DFT results

Formula & Space group & Method & Remark & net spin moment [μ_B/atom] \\
\hline
LaMn₄As₁₂ & Im3̄ & DFT-r2SCAN & - & 0.00 \\
MgTiNb₂N₄ & Pnnm & DFT-r2SCAN & - & 0.00 \\
Ti₆Ru₂Os₇Ge₅ & R3m & DFT-r2SCAN & - & 0.00 \\
ZnBe2N2 & R3m & DFT-r2SCAN & - & 0.00 \\
YPdGe₂ & Cmcm & DFT-r2SCAN & - & 0.00 \\
CsLaTe4 & P4/nbm & r2SCAN+rVV10 & - & 0.00 \\
U3VSb5 & P63/mcm & r2SCAN+rVV10 & - & 1.10 \\
Ti₄NiCd & P4/mmm & DFT-r2SCAN & - & 0.00 \\
TlBiSe₂ & R3̄m & optB86b-vdW & - & 0.00 \\
Ca₂LaF₇ & I4/mmm & DFT-HSE06 & - & 0.00 \\
KEu₂TaO₅ & Immm & DFT-PBE & - & 0.00 \\
MgRu & P4/mmm & DFT-r2SCAN & the magnetic order is undecided & 0.00 \\
NaSr₄B₃N₆ & Im3̄m & DFT-r2SCAN & - & 0.00 \\
Li₃ZnH₅ & I4/mcm & DFT-r2SCAN & - & 0.00 \\
MgP4 & C2/c & r2SCAN+rVV10 & - & 0.00 \\
PuOF₂ & P6₃/mmc & r2SCAN+rVV10 & - & 1.00 \\